Compound & Space group & System & Theory & Result \\
\hline
ordered CuCl$_{0.5}$Br$_{0.5}$ & P3m1 & under biaxial strain of +0.8% in the (0001) plane & GFN1-xTB (tight binding) & electron effective mass 0.38 mₑ \\
ordered Ge$_{0.5}$Si$_{0.5}$O$_2$ & C222$_1$ & - & DFT-PBE & lattice parameter along the a axis 10.13 angstrom; unit-cell parameter b 10.14 angstrom; c-axis length 7.481 angstrom; density ρ 2.847 g/cm³; average distance from each atom to its closest neighbor 1.675 angstrom \\